Computed values

| Compound | Symmetry | System | Functional | Remark | Change in the relaxed work of separation per Sc atom (its segregation energy from the crystal to the new surface, negative if it embrittles) [eV] | Relative change in the relaxed work of separation (from the pure crystal's) [%] |
|---|---|---|---|---|---|---|
| Co | #194 | cleavage along a (0001) plane doped with Sc at Co sites, scandium sheet concentration 4.78/nm², equivalent to 1 in every 4 primitive planar cells, neutral supercell, split at an interlayer distance of 1.98 Å | RPBE on rescaled PBEsol geometries | the same calculation in PBEsol missed its lab check | -1.15 | -22.1 |